Crystal & Symmetry & System & Method & Result & observed \\
\hline
monoclinic MoLiF₄ & P2₁/c, No. 14 & - & r2SCAN+U & density 4.13 g/cm³; energy above competing phases 15 meV/atom & - \\
Fe2AlTiO6 & P1 & - & r2SCAN+U & density 4.73 g/cm³; energy above competing phases 41 meV/atom & - \\
orthorhombic ZrYb₂S₄ & Cmmm, No. 65 & - & DFT-r2SCAN & density 5.72 g/cm³; cohesive energy 5.30 eV/atom & - \\
tetragonal PtBaCl₄ & P4₂/mmc, No. 131 & - & DFT-r2SCAN & density 4.09 g/cm³; cohesive energy 3.89 eV/atom & - \\
BPS4 & I222 & - & r2SCAN+rVV10 & density 2.17 g/cm³; energy above competing phases -20 meV/atom; cohesive energy 4.05 eV/atom & density 2.12 g/cm³ (α, orthorhombic, calculated from measured lattice parameters, X-ray) \\
orthorhombic KNOF₂ & Pnma, No. 62 & - & DFT-r2SCAN & density 2.27 g/cm³; energy above competing phases -13 meV/atom; cohesive energy 3.51 eV/atom & - \\
rhombohedral La₃RbO₅ & R3m, No. 160 & - & DFT-r2SCAN & density 5.86 g/cm³; energy above competing phases 49 meV/atom; cohesive energy 6.23 eV/atom & - \\
tetragonal Th₂NF₅ & I4₁/amd, No. 141 & - & r2SCAN+rVV10 & density 8.35 g/cm³; energy above competing phases 65 meV/atom; cohesive energy 6.67 eV/atom & - \\
triclinic CaBaP₂S₆ & P1̄, No. 2 & - & DFT-PBE & density 2.86 g/cm³; cohesive energy 4.03 eV/atom & - \\
tetragonal BaB₂C₂ & I4/mcm, No. 140 & - & DFT-r2SCAN & density 4.57 g/cm³; cohesive energy 6.23 eV/atom & - \\
Co3Sb4O6F6 & I-43m & - & DFT-r2SCAN & density 5.30 g/cm³; energy above competing phases 17 meV/atom; cohesive energy 4.25 eV/atom & - \\
hexagonal lanthanum oxyfluoride & P6̄2m, No. 189 & - & DFT-r2SCAN & density 6.60 g/cm³; cohesive energy 6.58 eV/atom & LaOF (CaF2 type, Fm-3m): density 6 g/cm³ (X-ray density from lattice constants, X-ray diffraction) \\
cubic LiKSiF₆ & F4̄3m, No. 216 & - & DFT-PBE & density 2.67 g/cm³; energy above competing phases 38 meV/atom; cohesive energy 4.65 eV/atom & - \\
rhombohedral CeRbS₂ & R3̄m, No. 166 & - & DFT-r2SCAN & density 3.99 g/cm³; energy above competing phases -161 meV/atom; cohesive energy 4.79 eV/atom & - \\
monoclinic Mn₄Sr₄O₁₁ & Cm, No. 8 & - & r2SCAN+U & density 5.24 g/cm³; energy above competing phases 62 meV/atom & - \\
tetragonal Nb₂Hf₅Te₄ & I4mm, No. 107 & - & DFT-PBE & density 9.55 g/cm³; energy above competing phases 9 meV/atom; cohesive energy 5.58 eV/atom; states at Fermi level 0.86 per eV per atom & - \\
tetragonal PdGdN & P4/nmm, No. 129 & - & DFT-PBE & density 9.72 g/cm³; energy above competing phases 123 meV/atom; cohesive energy 5.17 eV/atom; states at Fermi level 0.44 per eV per atom & - \\
orthorhombic K₄RbCl₅ & Cmmm, No. 65 & - & r2SCAN+rVV10 & density 1.99 g/cm³; energy above competing phases 44 meV/atom; cohesive energy 3.35 eV/atom & - \\
KPt4Ge2 & Cmmm & no spin & DFT-r2SCAN & density 11.47 g/cm³; cohesive energy 4.85 eV/atom; states at Fermi level 0.39 per eV per atom & - \\
orthorhombic Ga₂PdYb & Cmcm, No. 63 & - & DFT-r2SCAN & density 9.49 g/cm³; energy above competing phases -8 meV/atom; cohesive energy 3.72 eV/atom; states at Fermi level 0.91 per eV per atom & - \\
monoclinic BiAsTeS₂ & P2₁/c, No. 14 & - & r2SCAN+D4 & density 5.76 g/cm³; energy above competing phases 46 meV/atom & - \\
orthorhombic CuBa₄O₅ & Cmcm, No. 63 & - & DFT-r2SCAN & density 5.94 g/cm³; energy above competing phases 17 meV/atom; cohesive energy 5.03 eV/atom & - \\
orthorhombic Au₂LiNaGe₂ & Imm2, No. 44 & - & DFT-r2SCAN & density 8.28 g/cm³; energy above competing phases 7 meV/atom; cohesive energy 3.22 eV/atom; states at Fermi level 0.25 per eV per atom & - \\
MAB phase Mn2AlB2 & Cmmm & - & DFT-r2SCAN & density 5.49 g/cm³; cohesive energy 4.88 eV/atom; states at Fermi level 0.36 per eV per atom & - \\